First-principles data

Formula & Space group & Method & Modulus of rigidity [GPa] & E-modulus [GPa] \\
\hline
C15b Ni4MgY & - & r²SCAN & 63 & 163 \\
cubic ordered Cd0.25Zn0.75Se & P-43m, no. 215 & r2SCAN+rVV10 & 24 & 65 \\
triclinic CdGe2O5 & P-1, no. 2 & r2SCAN+rVV10 & 68 & 177 \\
orthorhombic Fe13Tc3 & Amm2, no. 38 & r²SCAN & 79 & 209 \\
cubic WZnSrBaO6 & F-43m, no. 216 & r²SCAN & 68 & 176 \\
orthorhombic SnCu2Gd2 & Cmmm, no. 65 & r²SCAN & 35 & 90 \\
tetragonal GaNi6Si & P4/mmm, no. 123 & r²SCAN & 109 & 280 \\
tetragonal Ga5PtY & P4/mmm, no. 123 & r²SCAN & 43 & 111 \\